Simulation summary

According to HSE, a near-interfacial C_i defect in the SiO2-on-4H-SiC(11-20) structure (0.9 Å into the amorphous SiO2 from interface 1, bonded to 1 C + 1 O at charge +2, bonded to 1 O at charge -2) (remark: one site in one model; a metastable level; includes a wider rearrangement of the stack; this method missed its lab check; includes rebonding) has a vertical (+2 → +1) level relative to the valence band maximum of 4H-SiC of 2.75 eV, an E_relax after vertical transition (+2 → +1) of 1.88 eV and a mass-weighted displacement ΔQ between charge states +2 and +1 of 6.3 amu^½ Å.